{"formula": "slab model of the monoclinic ZrO2 (001) surface (P21/c, free-standing, 6 cation layers)", "case": "pristine surfaces, ε_biaxial = +3%", "xc": "r²SCAN+rVV10", "remark": "not checked against measurements", "surface energy σ (mean of both faces, relative to the equally strained crystal) [J/m²]": 1.85, "energy with respect to strain-free monoclinic bulk (P21/c) [meV per cation]": 625.1, "bulk energy change from the unstrained monoclinic (P21/c) phase to the parent crystal at the slab's strain [meV per cation]": 77.6, "magnitude of the vacuum-level offset between the two faces [eV]": 0.00}
{"formula": "slab model of the monoclinic Hf0.5Zr0.5O2 (100) surface (P21/c, free-standing, 6 cation layers)", "case": "ordered in alternate Hf and Zr planes, surface peroxide formed by adding 1 O per face to a 27 Å² cell", "xc": "LDA on r²SCAN+rVV10 geometries", "remark": "not checked against measurements", "surface energy σ (mean of both faces, relative to the crystal and free O2 at 0 K) [J/m²]": 1.93, "energy with respect to the bulk monoclinic (P21/c) phase and isolated O2 at 0 K [meV per cation]": 552.2, "adsorption energy per O atom as peroxide, relative to the bare film and O2 (negative if favorable) [eV]": 0.030, "magnitude of the vacuum-level offset between the two faces [eV]": 0.87}
{"formula": "substrate-free HfO2 film with a thickness of 4 cation layers, cut parallel to the (101) plane of the polar Pca21 crystal", "case": "spontaneous polarization along c, (1×2) supercell, 1 O²⁻/73 Å² shifted from the − face to the + face", "xc": "r²SCAN+rVV10", "remark": "not checked against measurements; it may have no barrier to the lower form; only metastable", "surface energy σ (mean of both faces) [J/m²]": 2.12, "energy with respect to the bulk monoclinic (P21/c) phase [meV per cation]": 1248.2, "reaction energy per pair of charges placed on the surfaces, relative to the clean slab (negative if favourable) [eV]": -0.686, "excess energy over the most stable geometry identified for the same slab [meV per cation]": 15, "E_vac(P+ face) − E_vac(P− face) [eV]": -0.02, "ionisation energy minus that of the adsorbate-free film (taken from the bulk valence band edge, mean of both sides) [eV]": 0.54}